Computed values

Calculations on Bi2AsN (P4/mmm) with HISS yield a bulk modulus of 96 GPa.

With DFT-PBEsol, we obtain for HfVAl (P4/nmm) an enthalpy of formation of -0.17 eV/atom.

Calculations on Zr6NiIn2 (P-62m) with DFT-HSE06 yield a mean density of states in a window of roughly ±0.4 eV centred on EF of 0.863 states/eV per atom.

Calculations on Ca2Al3Ge (P-6m2) with DFT-r2SCAN yield a mean density of states in a window of roughly ±0.2 eV centred on EF of 0.424 states/eV per atom, a direction-averaged Drude plasma frequency of 3.792 eV, a Drude ħω_p (ab-plane component) of 4.348 eV, a Drude plasma energy ħω_p along the c axis of 2.306 eV, a ρ × λ (directional average) of 20.03 10⁻¹⁶ Ω m² and a basal-plane ρλ of 15.49 10⁻¹⁶ Ω m².